Computed values

[r2SCAN+rVV10] initially bare Al(100), after adsorbing 25.1 H per nm², removal of one surface atom as AlH(g), 1.27 nm² cell (remark: not checked against measurements; a rebuilt layer, which a real surface needn't reach; an upper bound): ΔE_rem (minimum over sites found, any ligands supplied by the surface) = 3.45 eV
[HSE06//r2SCAN+rVV10] Si(100)-(2×1), with one H on each dimer atom, after adsorbing 2.5 HCl per nm², removal of one surface atom as SiCl2(g), 1.18 nm² cell (remark: not checked against measurements; a rebuilt layer, which a real surface needn't reach; an upper bound): ΔE_rem (minimum over sites found, any ligands supplied by the surface) = 1.65 eV
[r2SCAN+rVV10] clean p(2×2)-reconstructed Ge(100) surface with asymmetric (buckled) dimers after uptake of 6.3 Cl atoms/nm², removal of one surface atom as GeCl4(g), 1.28 nm² supercell (remark: not checked against measurements; an upper bound): ΔE_rem (minimum over sites found, any ligands supplied by the surface) = 4.59 eV
[HSE06//r2SCAN+rVV10] initially bare amorphous HfO2 surface after substitution of 2 Cl for each of 7.5 O atoms per nm², removal of one surface atom as HfCl4(g), 1.20 nm² supercell (remark: not checked against measurements; a rebuilt layer, which a real surface needn't reach; an upper bound; one patch of a glass that a learned potential made; the slab may be too thin): ΔE_rem (minimum over sites found, any ligands supplied by the surface) = 0.50 eV
[HSE06//r2SCAN+rVV10] initially bare Si0.5Ge0.5(100), with buckled dimers (p(2×2)), after adsorbing 6.5 HF per nm², removal of one surface atom as GeF4(g), 1.23 nm² cell (remark: not checked against measurements; a rebuilt layer, which a real surface needn't reach; an upper bound; one random arrangement of the alloy): ΔE_rem (minimum over sites found, any ligands supplied by the surface) = 6.07 eV
[RPBE//r2SCAN+rVV10] initially clean monoclinic ZrO2(-111) with 1.5 HF per nm² adsorbed, removal of one surface atom as H2O(g), 1.33 nm² supercell (remark: not checked against measurements; an upper bound): ΔE_rem (minimum over sites found, any ligands supplied by the surface) = 1.21 eV
[r2SCAN+rVV10] hydroxylated α-Al2O3(0001) (15.3 μ-OH nm⁻²) after Cl-for-OH substitution at 15.3 nm⁻², removal of one surface atom as AlCl3(g), 1.37 nm² supercell (remark: not checked against measurements; a rebuilt layer, which a real surface needn't reach; an upper bound): ΔE_rem (minimum over sites found, any ligands supplied by the surface) = 1.05 eV
[RPBE//r2SCAN+rVV10] initially clean amorphous InGaZnO4 after adsorption of 6.0 HBr/nm², removal of one surface atom as InBr3(g), 1.16 nm² supercell (remark: not checked against measurements; a rebuilt layer, which a real surface needn't reach; an upper bound; one patch of a glass that a learned potential made): ΔE_rem (minimum over sites found, any ligands supplied by the surface) = 0.99 eV